First-principles data

1. orthorhombic Zn2PdO4 (Imma, #74), at T = 300 K: r2SCAN third- to second-order force ratio F3/F2 in percent at classical thermal displacements 16, percent of heat-carrying phonon scattering due to four-phonon processes 6, 100 × κC/(κP + κC) 2
2. Sr5(PO4)3F (P63/m), at 300 K: r2SCAN third- to second-order force ratio F3/F2 in percent at classical thermal displacements 14, percent of heat-carrying phonon scattering due to four-phonon processes 19, 100 × κC/(κP + κC) 35
3. LiBaBi (P63/mmc), at 300 K: r2SCAN+rVV10 third- to second-order force ratio F3/F2 in percent at classical thermal displacements 18, percent of heat-carrying phonon scattering due to four-phonon processes 27, 100 × κC/(κP + κC) 1
4. tetragonal CdGa2SnAs4 (I-42m, #121), at T = 600 K: r2SCAN+rVV10 third- to second-order force ratio F3/F2 in percent at classical thermal displacements 25, percent of heat-carrying phonon scattering due to four-phonon processes 23, 100 × κC/(κP + κC) 3
5. B2 TiRu (Pm-3m), at 600 K: r2SCAN third- to second-order force ratio F3/F2 in percent at classical thermal displacements 13, percent of heat-carrying phonon scattering due to four-phonon processes 15, 100 × κC/(κP + κC) 0.00
6. monoclinic K2Li3FeO4 (P2_1/c, #14), at T = 300 K: r2SCAN+U third- to second-order force ratio F3/F2 in percent at classical thermal displacements 22, percent of heat-carrying phonon scattering due to four-phonon processes 11, 100 × κC/(κP + κC) 25
7. orthorhombic CuAlHfS4 (Imma, #74), at T = 600 K: r2SCAN third- to second-order force ratio F3/F2 in percent at classical thermal displacements 26, percent of heat-carrying phonon scattering due to four-phonon processes 16, 100 × κC/(κP + κC) 17
8. monoclinic Ca4Hf4O11 (Pm, #6), at T = 600 K: r2SCAN third- to second-order force ratio F3/F2 in percent at classical thermal displacements 22, percent of heat-carrying phonon scattering due to four-phonon processes 20, 100 × κC/(κP + κC) 38
9. tetragonal Si2BAs (I-42d, #122), at T = 300 K: r2SCAN third- to second-order force ratio F3/F2 in percent at classical thermal displacements 13, percent of heat-carrying phonon scattering due to four-phonon processes 4, 100 × κC/(κP + κC) 0.00
10. tetragonal ordered Sn0.25Ge0.25Si0.5 (I-42d, #122), at T = 600 K: r2SCAN third- to second-order force ratio F3/F2 in percent at classical thermal displacements 21, percent of heat-carrying phonon scattering due to four-phonon processes 22, 100 × κC/(κP + κC) 1
11. orthorhombic KIn(TeO3)2 (Pnma, #62), at T = 300 K: r2SCAN third- to second-order force ratio F3/F2 in percent at classical thermal displacements 17, percent of heat-carrying phonon scattering due to four-phonon processes 21, 100 × κC/(κP + κC) 25
12. monoclinic Tm2CuB4O10 (P2_1/c, #14), at T = 300 K: r2SCAN third- to second-order force ratio F3/F2 in percent at classical thermal displacements 11, percent of heat-carrying phonon scattering due to four-phonon processes 5, 100 × κC/(κP + κC) 7
13. monoclinic BaMnP2O7 (P2_1/c, #14), at T = 300 K: r2SCAN+U third- to second-order force ratio F3/F2 in percent at classical thermal displacements 13, percent of heat-carrying phonon scattering due to four-phonon processes 20, 100 × κC/(κP + κC) 26
14. cubic WAl12 (Im-3, #204), at T = 300 K: r2SCAN third- to second-order force ratio F3/F2 in percent at classical thermal displacements 18, percent of heat-carrying phonon scattering due to four-phonon processes 6, 100 × κC/(κP + κC) 7
15. tetragonal CsNaTe (P4/nmm, #129), at T = 300 K: r2SCAN+rVV10 third- to second-order force ratio F3/F2 in percent at classical thermal displacements 26, percent of heat-carrying phonon scattering due to four-phonon processes 16, 100 × κC/(κP + κC) 4
16. tetragonal Ti2Pt2InSb (I-42d, #122), at T = 300 K: r2SCAN third- to second-order force ratio F3/F2 in percent at classical thermal displacements 15, percent of heat-carrying phonon scattering due to four-phonon processes 5, 100 × κC/(κP + κC) 3